- zinc-blende BN, (V_N + Mg_B) complex, charge -1, spin 1/2, about Cs symmetry, nucleus: B with 3 N at 1.54 to 1.55 Å, with the most spin: PBEsol on HSE06 geometries ¹¹B isotropic HFCC 210 MHz, dipolar hyperfine coupling T of ¹¹B (A∥ = a_iso + 2T) 36.1 MHz, CQ(¹¹B) -0.97 MHz, atomic spin population (Voronoi partitioning) 0.482 electrons